DFT results

When cubic MgLu2Se4 (#227) is calculated with r2SCAN+rVV10, the mass per unit volume is 6.18 g/cm3, the energy above the convex hull of competing phases is -2 meV per atom and the atomisation energy per atom is 5.03 eV per atom.